dissociation of adsorbed CCHCCHCHO into adsorbed CCHCCHCO and H on Ru(0001) by harmonic transition-state theory on rev-vdW-DF2 (remark: this method missed its lab check on barriers) → log10 of the forward rate coefficient in s⁻¹ at 200 °C 12.6, log10 of the forward rate coefficient in s⁻¹ at 300 °C 12.6, log10 of the forward rate coefficient in s⁻¹ at 400 °C 12.7, lg(k_rev/s⁻¹) at 300 °C, site-normalised, unit coverages 8.4
4H-silicon carbide, Mg_Si, 2a site, 4-fold coordinated by C, average neighbour distance 1.88 Å, with elemental reservoirs by hybrid DFT (HSE06) (remark: a lower state may be missing; not checked against measurements) → defect formation energy E^f for a mid-gap Fermi level 3.74 eV, defect charge state q (EF at midgap) -2 e, E_form at the VBM (q = 0) 4.98 eV, E_form at the VBM (q = -1) 5.68 eV, E_form at the VBM (q = -2) 6.88 eV